Computed values

Task: estimate the HSE06 result for ScZn6Zr2(10-10) (space group P6/mmm) (slab thickness = 12.8 Å).
Answer: density of states within about 0.2 eV of the Fermi level 0.724 states/eV per atom

Q: What does HSEsol give for Cd2PbSe4Zn(010) (space group Cm) (slab thickness = 6.4 Å)?
A: The theoretical smallest direct gap is 2.304 eV.